DFT results

Crystal, Symmetry, Functional, K0 [GPa]
ErZrN2, R-3m, r²SCAN, 225
Ti3Cu4Al2, P63/mcm, r²SCAN, 134
Ba2Rh5Sn4, Fmmm, r²SCAN, 90
cubic magnesium thiochromite (MgCr2S4), "Fd-3m, No. 227", r²SCAN, 88
Hg2SnSiP4, I-4, r2SCAN+rVV10, 77
orthorhombic ordered MgTe0.75S0.25, "Pmn21, No. 31", r2SCAN+rVV10, 43
hexagonal CuGeHo, "P63mc, No. 186", r²SCAN, 97
orthorhombic GeIr2Y2, "Immm, No. 71", r²SCAN, 138
tetragonal ordered Ga0.8Al0.2N, "I-4m2, No. 119", r²SCAN, 199
tetragonal CdCu2Se4Si, "I-42m, No. 121", r²SCAN, 67
La2Mg3Sn4, Cmce, r²SCAN, 54
triclinic BiMoO4, "P-1, No. 2", r²SCAN, 45